formula & space group & theory & density of states within about 0.2 eV of the Fermi level [states/eV per atom] & mean Fermi velocity [10⁵ m/s] \\
\hline
RuIr & P-6m2 & DFT (PBEsol) & 0.911 & 5.312 \\